DFT results

Compound & Symmetry & Case & experiment & Method & Remark & Result \\
\hline
zinc blende CdSe & F-43m & lattice parameters set to CdS values & - & PBE & - & mean distance to the nearest neighbour 2.569 Å; mean distance from the Se site to its 4 nearest neighbours 2.569 Å \\
Mo3SnTe8 & - & sheet & - & PBE+D3(BJ) & - & density of states within about 0.2 eV of the Fermi level 0.447 states/eV per atom \\
GeGa2Te4 & R-3m & at 3 GPa & - & rSCAN & - & density of states within about 0.2 eV of the Fermi level 0.432 states/eV per atom \\
GaIn$_{2}$Sc$_{2}$N$_{5}$ & R3m & uniaxially strained by +1% along [0001] & - & PBEsol & - & mean transverse strain -0.192 % \\
InCuAgIr & Pmmm & - & - & SevenNet-0 (machine-learned potential) & without LO-TO splitting & top optical phonon 184 cm-1 \\
Nb$_{2}$TaP$_{3}$ & Cm & uniaxially strained by -4.5% along [010] & - & PBEsol & - & energy relative to the unstrained cell 27.76 meV/atom; uniaxial stress, positive in tension -12.23 GPa \\
Al$_{2}$YbYO$_{6}$ & P-3m1 & +3.6% [1-100]/[0001] shear strain & - & r2SCAN & - & mean electron mass 0.41 m_e \\
GaAlSc$_{2}$O$_{6}$ & R3 & (0001) in-plane biaxial strain of +1.2% & - & LDA & - & calculated band gap 4.09 eV \\
Al$_{2}$YInN$_{4}$ & P-42m & (110) in-plane biaxial strain of +1.5% & - & PET-OMAD-S (machine-learned potential) & - & volume 13.6 Å³/atom \\
CuAu-ordered Al$_{0.5}$Ga$_{0.5}$As & P-4m2 & - & - & GFN1-xTB (tight binding) & without LO-TO splitting & top optical phonon 328 cm-1 \\
SbBN$_{2}$ & R3m & - & - & MACE-MPA-0 (machine-learned potential) & without LO-TO splitting & top optical phonon 848 cm-1 \\
HfSi$_{3}$C$_{4}$ & P3m1 & - & - & PBEsol & - & volume 11.7 Å³/atom \\
Tl$_{2}$SiSe$_{3}$ & P-1 & - & - & PBEsol & - & volume 28.1 Å³/atom \\
ordered Si$_{0.25}$Ge$_{0.75}$ & P-6m2 & uniaxially strained by +1% along [1-100] & - & GFN1-xTB (tight binding) & without LO-TO splitting & top optical phonon 368 cm-1 \\
ordered Zr$_{0.125}$Ti$_{0.875}$Si & Pmmm & uniaxially strained by +1% along [100] & - & PBEsol & doubtful & energy relative to the unstrained cell 0.611 meV/atom \\
anatase (TiO$_{2}$) & - & C2/c starting geometry & band gap 3.2 eV (anatase, bulk value) & HSE06 & - & calculated band gap 3.64 eV \\
GeO$_{2}$ & P6$_{3}$/mmc & - & GeO2 (rutile, P42/mnm): optical gap 5.35 eV (direct-allowed transition) & HSE06 & - & calculated smallest direct gap 4.546 eV \\
ZrSSe & P3m1 & - & - & r2SCAN & doubtful: it includes the strain energy of another functional's geometry & energy of formation -1.69 eV/atom \\
Y$_{3}$C$_{2}$Br & P-3m1 & (0001) in-plane biaxial strain of -0.75% & - & LDA & - & lowest optical phonon at the zone centre (negative if imaginary) -239.8 cm⁻¹ \\
Ni$_{3}$PtGeSi$_{3}$ & Pm & - & - & PBEsol & - & volume 13.0 Å³/atom \\
Au$_{2}$CaSi$_{2}$ & I4/mmm & - & - & BLYP & - & calculated band gap 0.00 eV \\
Ca2SbPO6 & Fm-3m & at 4 GPa & - & PBE & without LO-TO splitting & top optical phonon 794 cm-1 \\
Pb6Se5Te & P-6m2 & - & - & r2SCAN & - & energy of formation -0.53 eV/atom \\
ordered Hf$_{0.25}$Zr$_{0.75}$O$_{2}$ & Cmmm & - & - & PBEsol & doubtful: it includes the strain energy of another functional's geometry & energy relative to the Immm order 0.046 meV/atom \\
hexagonal close-packed Lu & - & (0001) in-plane biaxial strain of +2% & - & PET-OMAD-S (machine-learned potential) & - & energy relative to the unstrained cell 7.115 meV/atom; mean in-plane stress, positive in tension 2.043 GPa \\
PtHfSe$_{2}$Te$_{2}$ & P2/m & at 6 GPa & - & r2SCAN & - & longest distance from Pt to its first shell of neighbours 2.759 Å; change in volume -14.20 % \\
PdCs$_{2}$F$_{6}$ & Fm-3m & uniaxially strained by -2% along [111] & - & WC & - & hole mass (harmonic mean over directions) 3.889 m_e; energy relative to the unstrained cell 0.524 meV/atom; uniaxial stress, positive in tension -0.472 GPa \\
ordered ZnS$_{0.5}$Se$_{0.5}$ & P3m1 & uniaxially strained by +4.5% along [11-20] & - & HSE03 & - & calculated smallest direct gap 2.160 eV \\
Sc$_{2}$GaInN$_{4}$ & P3m1 & - & - & PET-OMAD-S (machine-learned potential) & - & lowest optical phonon at the zone centre (negative if imaginary) 69.14 cm⁻¹ \\
ordered Hf$_{0.5}$Zr$_{0.5}$Se$_{2}$ & - & two-dimensional crystal, uniaxial strain ε$_{xx}$ = +2%, x ∥ shortest lattice vector & - & LDA & - & lattice constant a 3.769 Å; lattice constant b 6.358 Å; mean distance to the nearest neighbour 2.637 Å; height between the outermost atoms 3.105 Å; shortest distance from Se to its first shell of neighbours 2.627 Å; longest distance from Se to its first shell of neighbours 2.661 Å \\
high quartz (SiO$_{2}$) & - & - & SiO2 (phase not stated): band gap 9.0 eV (indirect) & WC & - & calculated band gap 5.44 eV \\
GeSnSe4 & - & sheet & - & PBEsol & - & electron affinity 5.62 eV \\